Calculated properties

Crystal  Case  Method  Remark  ²⁹Si isotropic hf coupling (A_xx + A_yy + A_zz)/3 [MHz]  Axial spin-dipolar term b of the ²⁹Si A-tensor (A∥ = a_iso + 2b) [MHz]
4H-CSi  vanadium substitutional on Si next to a Ge substitutional on Si, 4H polytype, charge 0, spin 1/2, on the hexagonal site of Si and the quasi-cubic site of Si, about Cs symmetry, nucleus: Si with 4 C at 1.86 to 1.89 Å, 3.09 Å from the atom with the most spin, mean of 2 alike  DD-PBE0 on HSE06 geometries  the isotropic part lacks core polarization  -26.0  -1.48
diamond cubic Si  S_Si–Pt_Si center, charge -1, spin 1/2, about Cs symmetry, nucleus: Si with 4 Si at 2.36 to 2.37 Å, 5.96 Å from the atom with the most spin, mean of 2 alike  PBEsol on HSE06 geometries  this charge is never the stable one; the isotropic part lacks core polarization  -25.2  -3.40